First-principles data

c-BN, defect pair of beryllium at the boron position and carbon at the nitrogen position, 0 charge state, C_3v configuration by RPBE at r2SCAN's lattice -> mean distance from C to 3 B neighbours (for the defect's C) 1.547 Å, mean distance from Be to 3 N neighbours (for the defect's Be) 1.591 Å